Computed values

Q: What does DFT-r2SCAN give for BiInTi₆ (space group Pm3̄)?
A: The shear modulus is 61.0 GPa, the Young's modulus is 154 GPa, the Poisson ratio is 0.26, the density is 6.78 g/cm³, the hydrostatic bulk modulus is 108 GPa and the universal anisotropy index is 0.38.

Task: estimate the DFT-r2SCAN result for Hf2ZrNiPd3As4 (space group Pm).
Answer: electrons per atom (filled shells, Pd 4d) 9.2, band centre from the Fermi level (filled shells, Pd 4d) -3.88 eV, electrons per atom (filled shells, As 4s) 1.5, band centre from the Fermi level (filled shells, As 4s) -12.12 eV, electrons per atom (filled shells, As 4p) 3.7 and band centre from the Fermi level (filled shells, As 4p) -4.25 eV

Q: What does DFT-r2SCAN give for Al₃NbPd₁₂ (space group P4/mmm)?
A: The mean Bader basin volume (Nb) is 12.4 Å³, the mean Bader basin volume (Pd) is 16.7 Å³ and the mean Bader basin volume (Al) is 7.6 Å³.

Q: What does r2SCAN+rVV10 give for MnRbS₃Th (space group Cmcm)?
A: The electrons per atom (filled shells, Rb 4p) is 6.0, the band centre from the Fermi level (filled shells, Rb 4p) is -12.48 eV, the electrons per atom (filled shells, Mn 3d) is 5.5, the band centre from the Fermi level (filled shells, Mn 3d) is -3.36 eV, the electrons per atom (filled shells, Th 6d) is 2.5 and the electrons per atom (filled shells, Th 5f) is 0.6.